Computed values

At the DFT (r2SCAN) level, a tin-for-yttrium substitution in cubic yttrium oxide (Ia-3) (q = -1, Y site (6 × O, 2.28 Å)) (remark: such values missed their lab check, which had only other elements) shows an initial-state Y 3d binding-energy shift from the perfect crystal (mean over 3 atoms 3.5 Å from the defect's centre) of -0.28 eV, an initial-state Y 3d binding-energy shift from the perfect crystal (mean over 3 atoms 3.6 Å from the defect's centre) of -0.42 eV and an initial-state Y 3d binding-energy shift from the perfect crystal (mean over 3 atoms 3.9 Å from the defect's centre) of -0.31 eV.